First-principles data

Task: estimate the DFT (r2SCAN) result for AgCr2S4 (C2/m, #12).
Answer: magnetic moment 0.73 μB/atom

Task: estimate the hybrid DFT (HSE06) result for CSc2 (P-3m1, #164).
Answer: density of states within about 0.4 eV of the Fermi level 0.551 states/eV per atom

Task: estimate the hybrid DFT (HSE06) result for the (1 0 0) face of Au5Ta (C2/m, #12) (d_slab = 6.0 Å).
Answer: density of states within about 0.2 eV of the Fermi level 0.322 states/eV per atom

Task: estimate the hybrid DFT (HSE06) result for HfS2Te2W (Cm, #8).
Answer: density of states within about 0.4 eV of the Fermi level 0.376 states/eV per atom

Task: estimate the BEEF-vdW result for Li substituting for Pd in PdTl2 (I4/mcm) (1 in 8).
Answer: density of states within about 0.4 eV of the Fermi level 0.418 states/eV per atom

Q: What does optPBE-vdW give for PdPtCu2O4 (P2/m)?
A: The density of states within about 0.4 eV of the Fermi level is 0.779 states/eV per atom.

Task: estimate the DFT (r2SCAN) result for CaGe2LaNi4 (P-6m2, #187).
Answer: lattice constant a 4.085 Å and lattice constant c 9.814 Å

Q: What does hybrid DFT (HSE06) give for a Cr-on-Te substitution in alpha-O2Te (P4_12_12, #92) (1/8 substitution)?
A: The substitution energy is -1.56 eV.

Q: What does TM give for a Bi-on-Te substitution (site 5 of 6) in ordered Cd0.375Zn0.625Te (Pmm2, #25) (1/16 substitution) (remark: doubtful: it includes the strain energy of another functional's geometry)?
A: The substitution energy is 1.81 eV.

Q: What does r2SCAN+SOC give for Nb2Rh9Sc (P4/mmm, #123)?
A: The formation energy is -0.61 eV/atom.

Task: estimate the hybrid DFT (HSE06) result for the (11-20) surface of HfZr2NbN4 (R-3m) (8.0 Å film).
Answer: calculated band gap 0.00 eV

Q: What does rVV10 give for a sheet of CdISb (P2_1/m, #11) (1-layer) (remark: doubtful: the gap is so narrow that the bands may be inverted)?
A: The electron effective mass is 0.15 m_e.

Task: estimate the HISS result for the (001) surface of Bi2O2Se (C2/c) (8.6 Å film).
Answer: calculated band gap 2.96 eV

Task: estimate the HSEsol result for Y3TiO6 (R3).
Answer: magnetic moment 0.10 μB/atom

Q: What does DFT (r2SCAN) give for the (0 1 0) face of In2MoO8Te (Cmmm, #65) (d_slab = 6.9 Å)?
A: The ionization potential is 5.78 eV.

Task: estimate the hybrid DFT (HSE06) result for the (0 1 0) face of B2Ir3 (Fdd2, #43) (d_slab = 12.0 Å) (remark: doubtful: it includes the strain energy of another functional's geometry).
Answer: surface energy 2.89 J/m2

Q: What does HISS give for Cu2V (I4/mmm, #139)?
A: The calculated band gap is 0.00 eV.

Q: What does DFT-PBEsol give for a Rh-on-Co substitution (next to 4 Co and 8 Fe) in Co3Fe4Pd (I4/mmm, #139) (1/12 substitution)?
A: The substitution energy is 0.21 eV.

Task: estimate the r2SCAN+SOC result for Sr2CaAg3 (P-3m1) (remark: doubtful: it includes the strain energy of another functional's geometry).
Answer: formation energy -0.24 eV/atom

Q: What does r2SCAN+D3(BJ) give for β-As2Te3 (R-3m)?
A: The calculated widest gap near the Fermi level is 0.269 eV and the calculated gap between filled and empty levels is 0.269 eV.
As measured, As2Te3 (amorphous) has an optical gap of 0.82 eV (298 K, Tauc extrapolation, quadratic law, optical absorption).

Q: What does rVV10 give for a Li-on-Ge substitution in scheelite-type GeO4Zr (1/10 substitution)?
A: The net spin moment of the cell is 3 μB and the largest spin moment on one atom is 0.402 μB.

Task: estimate the r2SCAN+rVV10 result for RbScO2 (I-42d).
Answer: calculated widest gap near the Fermi level 4.206 eV and calculated gap between filled and empty levels 4.206 eV

Task: estimate the DFT (r2SCAN) result for the (11-20) face of Ag5Cu2 (R-3m, #166) (d_slab = 4.2 Å).
Answer: mean distance to the nearest neighbour 2.655 Å, distance between the film's outermost nuclei 2.843 Å and shortest distance between two atoms 2.323 Å

Task: estimate the DFT (r2SCAN) result for a Li-on-vanadium substitution in wolframite-type InO4V (1/4 substitution).
Answer: lattice constant a 4.698 Å, lattice constant b 5.765 Å, lattice constant c 5.183 Å, mean distance from the doped site to its 6 nearest neighbours 2.121 Å and change in volume per atom 6.284 %

Task: estimate the PET-MAD-S 1.6 (machine-learned potential) result for the neutral Se vacancy (next to 3 Cd and 1 Hg) in Cd3HgSe2Te2 (Pm, #6) (32-atom cell, μi = μi(pure element)).
Answer: formation energy 2.15 eV

Task: estimate the r2SCAN+rVV10 result for a neutral Nb vacancy in Nb2IrCo3 (P63/mmc) (36-atom cell, from the pure elements) (remark: doubtful: the cells may be in different spin or electronic states, so their differences needn't come from the stated change).
Answer: formation energy 1.60 eV

Task: estimate the DFT-PBEsol result for wolframite-type GaO4Ta.
Answer: mean electronic relative permittivity 5.076 and long-wavelength refractive index (mean over directions) 2.253

Task: estimate the PET-MAD-S 1.6 (machine-learned potential) result for an Al-on-Zn substitution (site 4 of 7) in MgS5Te3Zn7 (Cm, #8) (1/14 substitution).
Answer: substitution energy 0.19 eV

Task: estimate the DFT-PBEsol result for B substituting for C (next to 3 Mo and 1 W) in W2MoSiC4 (P3m1) (1 in 16).
Answer: density of states within about 0.4 eV of the Fermi level 0.459 states/eV per atom

Task: estimate the DFT-PBEsol result for a Co-on-Rh substitution in BNiRh2Sc (P4/mmm, #123) (1/12 substitution).
Answer: density of states within about 0.4 eV of the Fermi level 0.196 states/eV per atom

Q: What does DFT-PBEsol give for the (010) surface of LaNi2Al5 (Immm) (17.5 Å film)?
A: The surface energy is 1.71 J/m2.

Q: What does revTPSS give for an Ag-on-Ti substitution in B2 CoTi (Pm-3m, #221) (x_Ag = 25%)?
A: The density of states within about 0.4 eV of the Fermi level is 0.771 states/eV per atom, the spin polarisation near the Fermi level is 2.69 %, the net spin moment of the cell is 0.471 μB and the largest spin moment on one atom is 0.208 μB.